Calculated properties

Q: What does hybrid DFT (HSE06) give for BaBiPt (P-6m2)?
A: The density of states within about 0.4 eV of the Fermi level is 0.540 states/eV per atom.

Q: What does WC give for Ag<sub>18</sub>Ca<sub>9</sub>Cd<sub>2</sub>Ga<sub>16</sub> (C2/m) (two widely spaced dopants)?
A: The density of states within about 0.4 eV of the Fermi level is 0.479 states/eV per atom.

Q: What does HSEsol give for Ga<sub>3</sub>IrTa<sub>2</sub> (P6<sub>3</sub>/mmc)?
A: The density of states within about 0.4 eV of the Fermi level is 0.388 states/eV per atom.

Task: estimate the DFT (LDA) result for a neutral H interstitial in Ba4SbS2 (P21/m) (28-atom cell).
Answer: density of states within about 0.4 eV of the Fermi level 0.448 states/eV per atom

Task: estimate the DFT (r2SCAN) result for a neutral Ba-on-Ca antisite in BaCaMgZn (F-43m) (32-atom cell).
Answer: density of states within about 0.4 eV of the Fermi level 0.809 states/eV per atom

Task: estimate the DFT-PBEsol result for Si<sub>C</sub> (next to 3 Ta and 3 Zr) in C<sub>5</sub>Ta<sub>2</sub>WZr<sub>2</sub> (C2/m) (substitution level 1/15).
Answer: density of states within about 0.4 eV of the Fermi level 0.281 states/eV per atom

Q: What does hybrid DFT (HSE06) give for Sc4Hf3ZrN8 (R-3m)?
A: The density of states within about 0.4 eV of the Fermi level is 0.190 states/eV per atom.

Task: estimate the rVV10 result for Pt<sub>S</sub><sup>×</sup> (site 3 of 3) in ordered PtS<sub>0.75</sub>SeTe<sub>0.25</sub> (Cm) (24 atoms/cell) (remark: doubtful: it relaxed to a cell whose proportions differ from the given one's by over 8%).
Answer: density of states within about 0.4 eV of the Fermi level 0.246 states/eV per atom